According to optB88-vdW, LiInZrSe3 [P21/m] has a hole effective mass (harmonic mean over directions) of 0.516 m_0.
According to r²SCAN+D3(BJ), monoclinic ordered Al0.5Ga0.5S [#8] has a hole effective mass (harmonic mean over directions) of 1.344 m_0.
At the AM05 level, monoclinic Mg2Hf2GeO8 [#5] (remark: doubtful) shows a hole effective mass (harmonic mean over directions) of 2.194 m_0.
According to GGA-PBEsol, rhombohedral Ba2AuO2F [#166] (remark: doubtful) has a hole effective mass (harmonic mean over directions) of 3.707 m_0.
At the r²SCAN level, CsLiCdS2 [I-4m2] shows a hole effective mass (harmonic mean over directions) of 0.929 m_0.
According to rVV10, monoclinic Ca3CdF4Cl4 [#6] (remark: doubtful) has a hole effective mass (harmonic mean over directions) of 2.124 m_0.
At the GGA-PBEsol level, KBaSb [P63/mmc] (remark: doubtful: the gap is so narrow that the bands may be inverted) shows a hole effective mass (harmonic mean over directions) of 0.155 m_0.
At the GGA-PBEsol level, rhombohedral Ba2MgAl2O6 [#166] shows a hole effective mass (harmonic mean over directions) of 1.176 m_0 and a max. Γ phonon freq. (computed cell) of 890.6 cm^-1.